Computed values

Crystal, Symmetry, Functional, Stiffness coefficient c45 [GPa], Stiffness coefficient c46 [GPa], Stiffness coefficient c56 [GPa]
MnCr₃(PO₄)₆, #1, r2SCAN+U, 3.3, -3.5, -3.0